Computed values

We ran ωB97M-V//r2SCAN+rVV10 on hexafluoroacetylacetone (enol) adsorbed on Si(100)-(2×1), with one Cl on each dimer atom (non-dissociative adsorption, θ = 0.85 nm⁻²) (remark: not checked against measurements) and found that its adsorption energy (negative if bound) is -0.44 eV. When AlH3(NMe3) adsorbed on α-cristobalite SiO2(101) with 4.9 single silanols per nm² (non-dissociative adsorption, θ = 0.61 nm⁻²) is calculated with HSE06-D3//r2SCAN+rVV10 (remark: the same calculation in r2SCAN+rVV10 missed its lab check), the adsorption energy (negative if bound) is -0.94 eV. We ran rev-vdW-DF2 on InMe3 adsorbed on bare RuAl(110) (coverage 1.00 per nm², intact) (remark: the same calculation in r2SCAN+rVV10 missed its lab check; at best metastable, as a reacted form is lower in r2SCAN+rVV10) and found that its adsorption energy (negative if bound) is -1.22 eV. We ran RPBE//rev-vdW-DF2 on MoO2Br2 on Br/Mo(110) at an Br precoverage of 3.6 atoms/nm² (1.12 nm² surface supercell) (remark: the same calculation in rev-vdW-DF2 missed its lab check on clean surfaces; the layer rearranges into a higher form than its reference, and a lower one may exist; it may split as it lands) and found that its adsorption energy E_ads (negative = bound) is -2.41 eV and its adsorption energy relative to that on the clean surface (positive = destabilized) is 0.89 eV. We ran rev-vdW-DF2//r2SCAN+rVV10 on H2S adsorbed on hydroxylated m-ZrO2(-111), 4.5 bridging OH nm⁻² (non-dissociative adsorption, θ = 0.75 nm⁻²) (remark: not checked against measurements; at best metastable, as a reacted form is lower in r2SCAN+rVV10) and found that its adsorption energy (negative if bound) is -0.63 eV. We ran rev-vdW-DF2 on CO2 on O/Ru(0001) at an O precoverage of 11.8 atoms/nm² (1.02 nm² surface supercell) (remark: this method missed its lab check on clean surfaces) and found that its adsorption energy E_ads (negative = bound) is -0.21 eV. We ran RPA@PBEsol//r2SCAN+rVV10 on TiCl4 on amorphous HfO2 with fluorine at 6.7 per nm² (non-dissociative adsorption, θ = 0.84 nm⁻²) (remark: not checked against measurements; one small patch, and a learned potential made the glass; the surface is metastable, as it has a lower form; a bond of the surface opens) and found that its adsorption energy (negative if bound) is -1.03 eV. We ran vdW-DF2 on SF6 adsorbed on TiN(111), with a full layer of O in the places of the next N (coverage 1.08 per nm², intact) (remark: not checked against measurements; an idealized termination; at best metastable, as a reacted form is lower in r2SCAN+rVV10) and found that its adsorption energy (negative if bound) is -0.23 eV. We ran HSE06-D3//r2SCAN+rVV10 on GaMe3 adsorbed on bare α-Al2O3(0001) (coverage 0.73 per nm², intact) (remark: not checked against measurements; at best metastable, as a reacted form is lower in r2SCAN+rVV10) and found that its adsorption energy (negative if bound) is -1.85 eV. We ran r2SCAN+rVV10 on CH2F2 adsorbed on bare W(110) (coverage 0.88 per nm², intact) (remark: this method missed its lab check) and found that its adsorption energy (negative if bound) is -0.36 eV. We ran r2SCAN+rVV10//rev-vdW-DF2 on Mo(N(CH3)2)4 adsorbed on Si-terminated tetragonal MoSi2(112) precovered with 15.7 Si per nm² (1.65 nm² surface supercell) (remark: the same calculation in rev-vdW-DF2 missed its lab check on clean surfaces; the surface itself rearranges; the layer rearranges into a lower form than its reference; an adsorbed state may be short-lived; the search may have missed a lower arrangement of the layer; the layer is metastable) and found that its adsorption energy E_ads (negative = bound) is -3.21 eV. We ran rev-vdW-DF2 on HCOOH on F/Ir(111) at an F precoverage of 11.6 atoms/nm² (1.03 nm² surface supercell) (remark: this method missed its lab check on clean surfaces) and found that its adsorption energy E_ads (negative = bound) is -1.71 eV and its adsorption energy relative to that on the clean surface (positive = destabilized) is -0.96 eV. When HfCl4 adsorbed on Ge(100)-(2×1), with one OH and one H on each dimer, and every OH on the same side of the row (coverage 0.78 per nm², intact) is calculated with rev-vdW-DF2//r2SCAN+rVV10 (remark: not checked against measurements; at best metastable, as a reacted form is lower in r2SCAN+rVV10), the adsorption energy (negative if bound) is -1.42 eV. When the HfCl4 adsorption complex on clean Ni(100) (non-dissociative adsorption, θ = 1.04 nm⁻²) is calculated with vdW-DF2 (remark: the same calculation in r2SCAN+rVV10 missed its lab check), the adsorption energy (negative if bound) is -1.27 eV. We ran r2SCAN+rVV10 on O3 adsorbed on hydroxylated bixbyite In2O3(111), with 3.4 bridging OH per nm² (coverage 0.56 per nm², intact) (remark: not checked against measurements) and found that its adsorption energy (negative if bound) is -0.84 eV. When HBr/C54-TiSi2(001), clean surface (non-dissociative adsorption, θ = 0.64 nm⁻²) is calculated with RPBE (remark: not checked against measurements; the thin slab distorts; the surface is metastable, as it has a lower form; at best metastable, as a reacted form is lower in r2SCAN+rVV10), the adsorption energy (negative if bound) is -0.15 eV. When SiMe3(OMe) adsorbed on amorphous Si3N4 with 4.3 NH2 and 4.3 NH per nm² (non-dissociative adsorption, θ = 0.86 nm⁻²) is calculated with ωB97M-V//r2SCAN+rVV10 (remark: not checked against measurements; one small patch, and a learned potential made the glass; the surface is metastable, as it has a lower form), the adsorption energy (negative if bound) is -0.77 eV. When InCl3 on an initially clean, non-crystalline InGaZnO4 surface (non-dissociative adsorption, θ = 0.86 nm⁻²) is calculated with ωB97M-V//r2SCAN+rVV10 (remark: not checked against measurements; one small patch, and a learned potential made the glass; counts from the monomer, though the vapour can be largely dimers), the adsorption energy (negative if bound) is -3.53 eV. When ZrCp(NMe2)3 adsorbed on bare cubic TaN(100), distorted (non-dissociative adsorption, θ = 0.65 nm⁻²) is calculated with r2SCAN+rVV10 (remark: this method missed its lab check; the thin slab distorts; the surface is metastable, as it has a lower form), the adsorption energy (negative if bound) is -3.92 eV. We ran r2SCAN+rVV10 on CO on 2×1-reconstructed Si0.5Ge0.5(100) with both atoms of each dimer capped by one H (non-dissociative adsorption, θ = 0.82 nm⁻²) (remark: not checked against measurements; one random arrangement of the alloy; at best metastable, as a reacted form is lower in r2SCAN+rVV10) and found that its adsorption energy (negative if bound) is -0.16 eV. We ran optB88-vdW//rev-vdW-DF2 on AlF on Rh(211) (remark: the same calculation in rev-vdW-DF2 missed its lab check) and found that its adsorption energy E_ads (negative = bound) is -3.74 eV and its energy of formation from Al(s), HF(g) and H2(g) is -3.90 eV. When N2H4 adsorbed on chlorinated rutile TiO2(110), with 2.6 terminal Cl and 2.6 bridging Cl per nm² (coverage 0.87 per nm², intact) is calculated with rev-vdW-DF2//r2SCAN+rVV10 (remark: not checked against measurements; depends on the slab's thickness), the adsorption energy (negative if bound) is -2.02 eV. When Hf(NMe2)4 adsorbed on hydroxylated wurtzite ZnO(10-10), with 3.0 terminal OH, 3.0 bridging OH and 3.0 H2O per nm² (non-dissociative adsorption, θ = 0.75 nm⁻²) is calculated with ωB97M-V//r2SCAN+rVV10 (remark: not checked against measurements; at best metastable, as a reacted form is lower in r2SCAN+rVV10), the adsorption energy (negative if bound) is -1.60 eV. When acetylacetone (enol) adsorbed on hydroxylated rutile SnO2(110), with 4.7 terminal OH and 4.7 bridging OH per nm² (non-dissociative adsorption, θ = 0.78 nm⁻²) is calculated with RPBE-D3//r2SCAN+rVV10 (remark: not checked against measurements; depends on the slab's thickness), the adsorption energy (negative if bound) is -0.64 eV. When H2O adsorbed on bare Cu2O(111) (coverage 0.81 per nm², intact) is calculated with RPA+rSE@PBEsol//r2SCAN+rVV10, the adsorption energy (negative if bound) is -1.19 eV. When Al(iPr-amd)(CH3)2 adsorbed on Al/Co-terminated CoAl(110) (iPr-amd: N,N'-diisopropylacetamidinate) is calculated with RPBE//rev-vdW-DF2 (remark: the same calculation in rev-vdW-DF2 missed its lab check), the adsorption energy E_ads (negative = bound) is 1.24 eV and the E_f (vs. Al(s), CH4(g), NH3(g), H2(g)) is 9.84 eV.